Computed values

## clean Cu2O(111) slab, surface O atom (bonded to Cu, and to C and Al of the adsorbate; 1.1 Å above the adsorbate-free surface's top heavy atom) beside reacted AlMe2(OiPr) (split into C4H10AlO (on Cu and O) and CH3 (on O)), 0.81 nm⁻² coverage
HSE06 ΔSCF on r²SCAN+rVV10 geometries results
remark: its lab check passed, but had no case like this; another termination may be more stable; the surface is metastable, as it has a lower form; includes a rearrangement of the slab; other products may be lower
binding energy E_b of the oxygen 1s level with respect to the vacuum level of the surface without adsorbates (calibrated to one measured line): 537.07 eV
XPS chemical shift of O 1s from the substrate component: 1.40 eV

## Ge(100)-(2×1), with one OH and one H on each dimer, and every OH on the same side of the row, O atom (in C5H2F6O2; bonded to H and C; accepting an H bond from O, donating an H bond to O) of reacted hexafluoroacetylacetone (enol) (turned into C5H3F6O3 (with OH from the slab, on Ge)), coverage 0.78 per nm²
PBEsol ΔSCF on r²SCAN+rVV10 geometries results
remark: its lab check passed, but had no case like this; other products may be lower
binding energy E_b of the oxygen 1s level with respect to the vacuum level of the surface without adsorbates (calibrated to one measured line): 538.27 eV

## surface-hydroxylated (0001) α-Al2O3 (areal density of bridging OH = 15.3 nm⁻²), surface O atom (bonded to H and 2 Al, and to Al of the adsorbate; 0.1 Å above the adsorbate-free surface's top heavy atom) beside the adsorbed product of the step O-H* + O-AlEt2* → (O)2AlEt* + C2H6 (earlier: AlEt3 monomer binds at O-H and loses Et as C2H6), 0.73 nm⁻² coverage
HSE06 ΔSCF on r²SCAN+rVV10 geometries results
remark: its lab check passed, but had no case like this; the product may have lower forms
binding energy E_b of the oxygen 1s level with respect to the vacuum level of the surface without adsorbates (calibrated to one measured line): 537.13 eV
XPS chemical shift of O 1s from the substrate component: 2.97 eV

## hydroxylated monoclinic ZrO2(-111), with 4.5 bridging OH per nm², surface O atom (bonded to H and Zr, and to Si of the adsorbate; 0.6 Å above the adsorbate-free surface's top heavy atom) beside intact adsorbed SiH4, coverage 0.75 per nm²
HSE06 ΔSCF on r²SCAN+rVV10 geometries results
remark: its lab check passed, but had no case like this; a bond of the surface opens
binding energy E_b of the oxygen 1s level with respect to the vacuum level of the surface without adsorbates (calibrated to one measured line): 536.85 eV
XPS chemical shift of O 1s from the substrate component: 2.21 eV

## α-cristobalite SiO2 (101) with a trimethylsiloxy grafting density of 2.4 nm⁻² and a surface OH density of 2.4 nm⁻², O atom (in a molecule with no bond to the surface; bonded to C and Si; one of 3 alike) of intact adsorbed SiPh(OMe)3, 0.61 nm⁻² coverage
r²SCAN ΔSCF on r²SCAN+rVV10 geometries results
remark: its lab check passed, but had no case like this; one of several forms of this termination
binding energy E_b of the oxygen 1s level with respect to the vacuum level of the surface without adsorbates (calibrated to one measured line): 537.44 eV
XPS chemical shift of O 1s from the substrate component: 0.17 eV
O 1s initial-state shift vs. the substrate line: 0.21 eV
final-state term of ΔE_B(O 1s) relative to the substrate peak: -0.04 eV

## W(001)/o-Hf0.5Zr0.5O2/W(001) heterostructure with excess O at an areal density of 6.0 nm⁻², O atom (bonded to 2 W at 2.02 to 2.12 Å, 1 Zr at 2.17 Å and 1 La at 2.49 Å; bonded to the added La; 1.4 Å outside the electrode's outer plane that the polarization points towards) at La on Zr's site (2.7 Å into the orthorhombic Hf0.5Zr0.5O2 from the electrode's outer plane that the polarization points towards) in a stack
PBEsol ΔSCF on r²SCAN geometries results
remark: atoms' shifts narrowly missed their lab check; one small model of the interface; the stack has a lower, rebuilt form; includes a wider rearrangement of the stack; the oxide's binding energies are probably too high
O 1s core-electron binding energy (CEBE) from the Fermi level, with one-line calibration to experiment: 530.79 eV

## hydroxylated w-ZnO(0001) with a bridging OH coverage of 5.6 nm⁻², surface O atom (bonded to H and 2 Zn; accepting an H bond from N; 0.4 Å above the adsorbate-free surface's top heavy atom) beside intact adsorbed HNMe2, 0.92 nm⁻² coverage
PBEsol ΔSCF on r²SCAN+rVV10 geometries results
remark: the slab has an unscreened polarization field; the slab's own field lowers the top's lines by roughly 0.2 eV against the substrate's; a bond of the surface opens
binding energy E_b of the oxygen 1s level with respect to the vacuum level of the surface without adsorbates (calibrated to one measured line): 534.63 eV
XPS chemical shift of O 1s from the substrate component: 1.11 eV

## hydroxyl-covered hexagonal La2O3(0001) bearing 10.0 OH groups per square nanometer, surface O atom (bonded to O and 5 La; 3.5 Å below the adsorbate-free surface's top heavy atom) beside reacted XeF2 (split into Xe (with no bond to the surface) and 2 × F (on La)), 0.83 nm⁻² coverage
PBEsol ΔSCF on r²SCAN+rVV10 geometries results
remark: its lab check passed, but had no case like this; one of several forms of this termination; the surface is metastable, as it has a lower form; other products may be lower; a little less sure, as it converged slowly
binding energy E_b of the oxygen 1s level with respect to the vacuum level of the surface without adsorbates (calibrated to one measured line): 535.32 eV

## hydroxylated monoclinic HfO2 (-111) facet with 2.3 terminal OH and 2.3 μ-OH groups per nm², surface O atom (bonded to 2 Hf, and to Al of the adsorbate; 0.7 Å below the adsorbate-free surface's top heavy atom) beside the adsorbed product of the step O-H* + O-AlMe(OiPr)* → (O)2Al(OiPr)* + CH4 (earlier: AlMe2(OiPr) monomer binds at O-H and loses Me as CH4), 0.76 nm⁻² coverage
PBEsol ΔSCF on r²SCAN+rVV10 geometries results
remark: its lab check passed, but had no case like this; the product may have lower forms
binding energy E_b of the oxygen 1s level with respect to the vacuum level of the surface without adsorbates (calibrated to one measured line): 535.24 eV
XPS chemical shift of O 1s from the substrate component: -0.11 eV

## bare (101) surface of anatase TiO2, O atom (bonded to N) of intact adsorbed N2O, 0.86 nm⁻² coverage
r²SCAN ΔSCF on r²SCAN+rVV10 geometries results
remark: less sure, as electrons probably drifted into a level that the hole pulls down
binding energy E_b of the oxygen 1s level with respect to the vacuum level of the surface without adsorbates (calibrated to one measured line): 540.81 eV
XPS chemical shift of O 1s from the substrate component: 5.22 eV
final-state term of ΔE_B(O 1s) relative to the substrate peak: 2.28 eV

## clean InP(110) slab, O atom (bonded to P of the surface) of adsorbed atomic O, 0.68 nm⁻² coverage
r²SCAN ΔSCF on r²SCAN+rVV10 geometries results
remark: its lab check passed, but had no case like this
binding energy E_b of the oxygen 1s level with respect to the vacuum level of the surface without adsorbates (calibrated to one measured line): 534.00 eV

## InGaZnO4 (amorphous, 6.9 surface OH per nm²), O atom (in Cl2HOTi; bonded to H and Ti, and to Ga of the surface) of the adsorbed product of the step O-TiCl3* + H2O → O-TiCl2(OH)* + HCl (earlier: TiCl4 binds at O-H and loses Cl as HCl), 0.86 nm⁻² coverage
r²SCAN ΔSCF on r²SCAN+rVV10 geometries results
remark: its lab check passed, but had no case like this; one small patch, and a learned potential made the glass; the surface is metastable, as it has a lower form; the product may have lower forms
binding energy E_b of the oxygen 1s level with respect to the vacuum level of the surface without adsorbates (calibrated to one measured line): 537.31 eV
XPS chemical shift of O 1s from the substrate component: 2.76 eV
O 1s initial-state shift vs. the substrate line: 1.35 eV
final-state term of ΔE_B(O 1s) relative to the substrate peak: 1.41 eV